Calculated properties

With SevenNet-0 (machine-learned potential), we obtain for ZrHfPbSrO6 in R3m, #160 a maximum phonon frequency at Γ (simulation cell) of 800.8 cm^-1.
With r2SCAN, we obtain for Pb3CdSn2Te4Se2 in Cmmm (remark: doubtful: it includes the strain energy of another functional's geometry) a ΔEf of -0.43 eV/atom.
Calculations on MoTaSe4 in Pmmn, #59 with optB88-vdW (remark: doubtful) yield a near-Fermi-level density of states (DOS, window half-width ≈ 0.4 eV) of 0.483 states/eV per atom.
With PW91, we obtain for the (110) surface of Ta2NbC3 in I4/mmm (8.9 Å film) a near-Fermi-level density of states (DOS, window half-width ≈ 0.2 eV) of 0.348 states/eV per atom.
Calculations on Sn2GeSi3N8 in Pm, #6 with PBE yield a unit-cell edge length a of 8.127 Å, a lattice constant b of 3.114 Å, a cell parameter along the c axis of 8.243 Å and a lattice angle β of the conventional cell of 119.3 degrees.
With rev-vdW-DF2, we obtain for Al9Ta2W in Fmmm, #69 a near-Fermi-level density of states (DOS, window half-width ≈ 0.4 eV) of 0.278 states/eV per atom.
With PBE+D3(BJ), we obtain for a (11-20)-oriented Cd2SSe surface in R3m, #160 (8.4 Å film) a VBM depth below vacuum of 5.86 eV.
With GFN1-xTB (tight binding), we obtain for Ga4SbAs2P in P-42m, #111 an atomic volume of 24.8 Å^3/atom.
Calculations on neutral antisite Ga on the Mg sublattice (Ga_{Mg}) in GaMgN in P4/nmm, #129 (24-atom cell) with PBEsol yield an average outward displacement of the defect's nearest neighbors of -0.070 Å and a largest displacement of a host atom of 0.149 Å.
Calculations on a (11-20)-oriented wurtzite SnC surface (7.1 Å film, hydrogen-capped) with HSE06@PBE yield a theoretical direct band gap of 3.498 eV.
Calculations on a (010)-oriented AlBN2 surface in Pmc2_1, #26 (15.0 Å film) with LDA (remark: doubtful: it includes the strain energy of another functional's geometry) yield a specific surface energy of 3.09 J/m2.
With PBE, we obtain for the (001) surface of alpha-cristobalite SiO2 in P41212 (10.7 Å film) an average nearest-neighbour interatomic distance of 1.611 Å, a slab thickness d between the centres of the outermost atoms of 9.880 Å and a shortest interatomic distance of 1.533 Å.